First-principles data

crystal & space group & method & result \\
\hline
IrRh$_{4}$Y$_{2}$B$_{4}$ & #69 & DFT-r2SCAN & electrons per atom (filled shells, Y 4d) 1.9; band centre from the Fermi level (filled shells, Y 4d) -3.32 eV; electrons per atom (filled shells, Rh 4d) 8.1; band centre from the Fermi level (filled shells, Rh 4d) -3.91 eV; electrons per atom (filled shells, Ir 5d) 7.8; band centre from the Fermi level (filled shells, Ir 5d) -4.15 eV \\
Lu2Ni2Al & Immm & DFT-r2SCAN & electrons per atom (filled shells, Lu 5d) 2.2; band centre from the Fermi level (filled shells, Lu 5d) -2.49 eV; electrons per atom (filled shells, Lu 4f) 14; band centre from the Fermi level (filled shells, Lu 4f) -4.78 eV; electrons per atom (filled shells, Ni 3d) 8.9; band centre from the Fermi level (filled shells, Ni 3d) -2.13 eV \\